Relaxed structures from a DFT study of Mn on Ga's site next to interstitial N in GaN (P63mc)

They can include metastable forms, forms that only their symmetry keeps from distorting, and reference structures, such as a clean host or a free molecule. Many lattices were held, and may come from another functional. Learned potentials proposed many of the starting structures, and made any amorphous part.

A supercell with the defect (77 Ga, 1 Mn and 79 N atoms, charge -1, net moment 4 μB), relaxed in HSE06:
157
Lattice="11.1438 -2.7574 5.1846 -1.592 -8.2721 10.3692 6.3679 -5.5148 -10.3692" pbc="T T T"
N 7.964 -6.442 -8.414
Ga 6.368 -7.345 -7.787
N 9.542 -7.359 -5.824
N 12.709 -7.358 -5.825
N 6.37 -7.345 -5.837
N 4.764 -4.601 -5.819
Ga 6.379 -9.181 -5.213
Ga 4.784 -6.433 -5.187
Ga 7.957 -6.432 -5.188
Ga 11.131 -6.437 -5.188
N 6.383 -9.173 -3.282
N 9.557 -9.191 -3.232
N 12.738 -9.189 -3.237
N 15.919 -9.196 -3.233
N 4.781 -6.439 -3.226
N 7.963 -6.434 -3.229
N 11.141 -6.432 -3.231
N 3.188 -3.683 -3.227
N 6.363 -3.676 -3.238
Ga 4.777 -10.159 -2.713
Ga 7.949 -10.104 -2.575
Ga 11.149 -10.107 -2.593
Ga 14.331 -10.104 -2.601
Ga 6.373 -7.365 -2.597
Ga 9.554 -7.356 -2.593
Ga 12.739 -7.351 -2.599
Ga 15.932 -7.342 -2.608
Ga 4.779 -4.603 -2.593
Ga 7.952 -4.596 -2.598
N 4.078 -10.323 -0.826
N 5.485 -10.327 -0.82
N 6.464 -12.971 -0.661
N 14.345 -10.104 -0.653
N 8.112 -10.107 -0.631
N 11.203 -10.114 -0.641
N 12.74 -7.35 -0.639
N 3.165 -7.341 -0.634
N 6.396 -7.342 -0.634
N 9.571 -7.345 -0.635
N 4.786 -4.62 -0.636
N 7.964 -4.588 -0.644
N 11.145 -4.592 -0.64
N 3.206 -1.877 -0.638
Mn 4.776 -11.965 -0.118
Ga 7.96 -11.956 -0.013
Ga 11.157 -11.953 0.001
Ga 14.324 -11.942 -0.03
Ga 9.641 -9.185 0.01
Ga 12.769 -9.188 0.002
Ga 4.782 -6.457 0.007
Ga 7.982 -6.414 0.001
Ga 11.156 -6.426 0.002
Ga 14.331 -6.436 0.003
Ga 3.197 -3.696 -0.001
Ga 6.369 -3.681 0
Ga 1.609 -0.951 -0.001
Ga 6.587 -9.136 0.071
N 14.316 -11.93 1.901
N 9.55 -3.689 1.943
N 9.55 -14.709 1.951
N 4.772 -11.94 2.004
N 7.959 -11.945 1.951
N 11.144 -11.948 1.953
N 3.158 -9.17 1.99
N 6.39 -9.171 1.993
N 9.569 -9.187 1.966
N 12.744 -9.19 1.958
N 1.588 -6.431 1.952
N 4.776 -6.436 1.962
N 7.964 -6.433 1.955
N 11.148 -6.436 1.955
N 3.188 -3.682 1.952
N 6.37 -3.677 1.954
Ga 6.348 -12.858 2.574
Ga 9.545 -12.868 2.583
Ga 12.749 -12.864 2.605
Ga 4.773 -10.122 2.573
Ga 7.976 -10.12 2.605
Ga 11.154 -10.116 2.597
Ga 14.334 -10.123 2.588
Ga 9.556 -7.351 2.596
Ga 12.738 -7.353 2.593
Ga 3.179 -7.339 2.613
Ga 6.372 -7.34 2.613
Ga 1.593 -4.593 2.587
Ga 4.779 -4.594 2.594
Ga 7.964 -4.595 2.597
Ga 11.145 -4.593 2.593
Ga 3.183 -1.839 2.591
Ga 6.369 -1.833 2.594
N 14.231 -15.723 4.52
N 6.353 -12.873 4.548
N 9.496 -12.874 4.54
N 4.767 -10.099 4.546
N 9.545 -7.355 4.549
N 12.733 -7.351 4.546
N 1.598 -4.597 4.533
N 4.772 -4.598 4.546
N 7.94 -4.627 4.546
N 11.143 -4.614 4.545
N 12.59 -12.866 4.551
N 1.588 -10.113 4.553
N 7.954 -10.111 4.556
N 11.129 -10.106 4.553
N 6.359 -7.354 4.559
N 3.179 -7.345 4.559
Ga 12.735 -14.713 5.17
Ga 7.927 -11.953 5.183
Ga 4.764 -11.946 5.164
Ga 11.058 -11.948 5.19
Ga 3.18 -9.188 5.186
Ga 6.356 -9.194 5.18
Ga 9.542 -9.187 5.186
Ga 12.72 -9.176 5.184
Ga 1.587 -6.426 5.192
Ga 4.771 -6.429 5.193
Ga 7.951 -6.443 5.19
Ga 11.14 -6.436 5.183
Ga 3.183 -3.677 5.187
Ga 6.367 -3.676 5.177
Ga 9.539 -3.702 5.182
Ga 14.116 -11.895 5.252
N 12.73 -14.703 7.135
N 7.951 -11.949 7.138
N 11.125 -11.946 7.145
N 3.18 -9.189 7.141
N 6.362 -9.193 7.134
N 9.547 -9.192 7.139
N 1.594 -6.425 7.138
N 4.775 -6.431 7.141
N 7.958 -6.436 7.142
N 11.143 -6.435 7.137
Ga 9.539 -12.869 7.78
Ga 12.717 -12.876 7.789
Ga 1.592 -10.115 7.781
Ga 4.771 -10.112 7.774
Ga 7.951 -10.112 7.769
Ga 11.141 -10.111 7.774
Ga 0.012 -7.362 7.791
Ga 6.363 -7.356 7.772
Ga 9.551 -7.353 7.773
Ga 3.18 -7.349 7.785
N 4.78 -10.119 9.728
N 7.955 -10.115 9.716
N 11.153 -10.114 9.72
N 3.21 -7.361 9.733
N 6.373 -7.36 9.717
N 9.557 -7.358 9.723
Ga 9.553 -9.21 10.345
Ga 7.962 -11.945 10.368
Ga 11.144 -11.948 10.372
Ga 3.186 -9.196 10.364
Ga 6.369 -9.191 10.368
N 11.148 -11.963 12.315
N 6.365 -9.185 12.316
N 9.553 -9.246 12.278
Ga 7.948 -10.118 12.972
